Computed values

WC run on orthorhombic AlSiP₃ (Pnma) finished: calculated electronic band gap = 0.2 eV
HSE12s+SOC run on InSn₃, slab cut parallel to the (0001) plane, about 11 Å thick, with Pb for the outermost In finished: calculated electronic band gap = 0.0 eV
HSE06 run on CsCl-type YbIr, (110) surface, 6.9 Å film finished: calculated electronic band gap = 0.0 eV
PBEsol run on AuGa2, (111) film, about 10 Å thick finished: calculated electronic band gap = 0.0 eV
r2SCAN+D3(BJ)-ATM run on hexagonal KLiS (P6₃/mmc) finished: calculated electronic band gap = 3.5 eV
HISS run on Cd2Zn3S2Se3 (Imm2), (100) surface, 6.0 Å film finished: calculated electronic band gap = 2.9 eV
rVV10 run on MnSnSe4 (C2/m), sheet, 1 layer finished: calculated electronic band gap = 0.0 eV
HISS run on tetragonal Ti₄CuBi₂ (I4/mcm), (101) surface, 8.7 Å film finished: calculated electronic band gap = 0.0 eV
vdW-DF-cx run on tetragonal MoAl (P4/nmm), (100) surface, 8.0 Å film finished: calculated electronic band gap = 0.0 eV
HSE12 run on orthorhombic Rh₃In (Pmmn) finished: calculated electronic band gap = 0.0 eV
HSE06 run on cubic CoFe (Pm-3m), (110) surface, 4.0 Å film finished: calculated electronic band gap = 0.0 eV; vs observed: bulk CoFe (phase not stated): band gap 0 eV (metallic, no gap)
HSE12s run on inverse trirutile WV₂O₆, (100) surface, 7.0 Å film (remark: doubtful: the run may have ended in a false, metastable or unconverged electronic or spin state) finished: calculated electronic band gap = 0.6 eV
B3PW91 run on CuHg2AlSe4 (I-4) finished: calculated electronic band gap = 1.1 eV
LDA run on Cr2Co (I4/mmm), (101) surface, 9.4 Å film finished: calculated electronic band gap = 0.0 eV
HSE06 run on LiCaGaN2 (P21/c), (010) surface, 10.3 Å film finished: calculated electronic band gap = 2.7 eV
HLE17 run on AlN (P42/mnm), (110) surface, 13.1 Å film finished: calculated electronic band gap = 3.1 eV; vs observed: bulk AlN (phase not stated): band gap 6.2 eV (extrapolated to 0 K, Varshni fit)